First-principles data

Crystal & Case & Theory & Remark & Harmonic wavenumber of the guest with the glass held still (highest mode) [cm-1] & Harmonic wavenumber of the guest with the glass held still (2nd highest mode) [cm-1] & Harmonic wavenumber of the guest with the glass held still (3rd highest mode) [cm-1] \\
\hline
non-crystalline GeSe2 & one Kr atom, static geometry at the minimum-energy site of one simulation cell, centre 3.33 Å from the closest atom of the guest-free glass, closest contact Kr···Se = 3.52 Å & r²SCAN+rVV10 & a learned potential made the glass & 70 & 60 & 50 \\